transition-state theory on rev-vdW-DF2//r²SCAN+rVV10 predicts that the reaction [C5H7O2]* + HfCpCl3 → Cl* + [C5H7O2]Hf(C5H5)Cl2* (HfCpCl3 = trichloro(cyclopentadienyl)hafnium) at a full inhibitor layer of acetylacetone (enol) (bound by Hacac + OH* → C5H7O2* + H2O; 3.3 per nm²) on amorphous HfO2 with 6.7 OH/nm² (at a gas pressure of 10 Pa, in a 1.19 nm² simulation cell) (remark: not checked against measurements; from a constrained structure, not a true saddle; in the adsorbed product the ligand only bridges to the surface; one patch of a glass that a learned potential made; the true top may be higher; with estimated vibrations) has a log10 of the rate constant of the reverse reaction in s⁻¹ at 250 °C of 2.5.
transition-state theory on optB88-vdW//r²SCAN+rVV10 predicts that the reaction MoCl5 → MoCl4* + Cl* at a full inhibitor layer of butanoic acid (bound by nPrCOOH → C4H7O2* + ½ H2; 5.6 per nm²) on clean TiN(100) (at a gas pressure of 10 Pa, in a 1.78 nm² simulation cell) (remark: not checked against measurements; a product has no bond to the surface, and might desorb; an unconfirmed saddle; each molecule is taken to wait as the bound ion; with estimated vibrations) has a log10 of the rate constant of the reverse reaction in s⁻¹ at 400 °C of 10.2.
transition-state theory on rev-vdW-DF2//r²SCAN+rVV10 gives the reaction [C6H5FN]* + Ru(tmm)(CO)3 → [C6H5FN]Ru(tmm)(CO)2* + CO (Ru(tmm)(CO)3 = tricarbonyl(trimethylenemethane)ruthenium) at a full inhibitor layer of FC6H4NH2 (bound by FC6H4NH2 → C6H5NF* + ½ H2; 2.5 per nm²), less one molecule per cell, on bare ruthenium(0001) (at a gas pressure of 10 Pa, in a 1.57 nm² simulation cell) (remark: not checked against measurements; from a constrained structure, not a true saddle; with estimated vibrations) a log k (base 10, k in s⁻¹) for the surface reaction from the adsorbed state at 250 °C of 2.8.
transition-state theory on optB88-vdW//r²SCAN+rVV10 gives the reaction Ru(tmm)(CO)3 → Ru(tmm)(CO)2* + CO (Ru(tmm)(CO)3 = tricarbonyl(trimethylenemethane)ruthenium) at a full inhibitor layer of (dimethylamino)trimethylsilane (bound by SiMe3(NMe2) + H* → SiC3H9* + C2H7N; 2.5 per nm²) on α-cristobalite SiO2(101) with 4.9 single silanols per nm² (1.63 nm² cell, gas at 10 Pa) (remark: not checked against measurements; with estimated vibrations) an activation energy of the reaction from the adsorbed state, from the local Arrhenius slope at 250 °C of 2.52 eV, a log k (base 10, k in s⁻¹) for the surface reaction from the adsorbed state at 250 °C of -10.6, a log10 of the rate constant of the reverse reaction in s⁻¹ at 250 °C of 9.3 and a log10 of the fraction of impinging molecules that react at 250 °C of -23.2.
transition-state theory on rev-vdW-DF2//r²SCAN+rVV10 predicts that dimethylbis(methylcyclopentadienyl)hafnium adsorbed on a full inhibitor layer of aniline (bound by aniline → C6H6N* + ½ H2; 5.4 per nm²), less one molecule per cell, on bare copper(111) (supercell area of 1.48 nm²) (remark: not checked against measurements; with estimated vibrations) has a log10 k_des (k_des in s⁻¹) for desorption of the intact molecule at 150 °C of 12.4.
optB88-vdW//r²SCAN+rVV10 predicts that dimethylbis(methylcyclopentadienyl)hafnium adsorbed on a full inhibitor layer of bis(dimethylamino)dimethylsilane (bound by SiMe2(NMe2)2 → SiC4H12N* + C2H6N*; 1.3 per nm²), less one molecule per cell, on bare tungsten(110) (supercell area of 1.48 nm²) (remark: not checked against measurements; the inhibitors move aside, over an unknown barrier) has a molecular adsorption energy (negative if bound) of -1.35 eV.